Computed values

monoclinic SiTeS(100) in P2_1/c (Te-terminated, with S beneath) was studied in r2SCAN+rVV10, where its cleavage energy equals 14.4 meV/Å^2 and its direction-averaged surface stress (tensile positive) equals -0.1 N/m.
Within r2SCAN+rVV10 with HSE06 band edges, interstitial Y in Y2ZnSe4 in Fd-3m (in the growth that favours it most) (remark: further charges may be stable) is found to have a defect formation energy E^f for a mid-gap Fermi level of -0.97 eV.
A (001) slab of orthorhombic iridium tetrafluoride (IrF4) in Fdd2 (IrF2-terminated, with 2 F beneath) was studied in r2SCAN, where its electron work function equals 6.71 eV.
Within r2SCAN, the (103) surface of SrAu4Al8Si in P4mm (ending in half a plane of Al over Al and Au) is found to have an electron work function of 3.91 eV.
Within HSE06, β-zinc tetraborate(100) (O-terminated, with B beneath, from the bulk band edges) is found to have a conduction band minimum below the vacuum level of 3.13 eV.
Within r2SCAN, a randomly mixed alloy of (TaxNb1−x)2O5 (x = 0.25) in C2/c is found to have a formation energy from the elements of -2.94 eV per atom.
The V_{Sr} defect in cubic ordered Sr0.25Ca0.75O in Pm-3m was studied in r2SCAN with HSE06 band edges (remark: further charges may be stable), where its zero-phonon line for electron capture in charge state -1 equals 3.48 eV, its relaxation energy for electron capture in charge state -1 equals 0.84 eV, its mean phonon energy E_ph for capture of an electron by the -1 charge state equals 47 meV, its HR factor S, lower limit (e⁻ capture, charge state -1) equals 17.9, its classical electron capture barrier for charge state -1 equals 2.06 eV and its emission maximum assuming radiative electron capture by a center of charge -1 equals 2.63 eV.
Within r2SCAN, the (110) surface of Cu2ZnSnS4 in I-42m (ending in ZnSnS2 over Cu2S2 and, on the other side, ending in Cu2S2 over ZnSnS2) is found to have an average surface formation energy of 0.55 J m⁻² and a directionally averaged mean tensile surface stress f of 0.5 N/m.
Within r2SCAN, the (001) surface of beta-TiFeH in Pmma (ending in 2 H over Ti) is found to have an electron work function of 4.16 eV.
alpha-strontium manganite in P6_3/mmc was studied in r2SCAN+U, where its net spin moment equals 0.00 μ_B/atom.
Within r2SCAN+rVV10 with HSE06 band edges, the Ti_{Cu} defect in triclinic TiCuPSe5 in P-1 (2i site at (0.04, 0.35, 0.37)) (remark: further charges may be stable) is found to have a charge-state transition level (+/2+) referenced to the VBM of 0.01 eV and a charge-state transition level (+/2+) under the CBM of 0.93 eV.
One fluorine and one oxygen atom with their lattice sites swapped in monoclinic yttrium oxyfluoride (YOF) in P2_1/c (charge: 0) was studied in r2SCAN, where its site-exchange energy for two neighboring atoms equals 0.78 eV.